r2SCAN+rVV10 gives Tl3VO4 (space group Imm2) a magnetic moment of 0.00 μB per atom.
r2SCAN gives RhIr (space group C2/m) a magnetic moment of 0.00 μB per atom.
r2SCAN gives NbW (space group Pm-3m) a magnetic moment of 0.00 μB per atom.
r2SCAN predicts that AuAlSe2 (space group Ibam) has a magnetic moment of 0.00 μB per atom.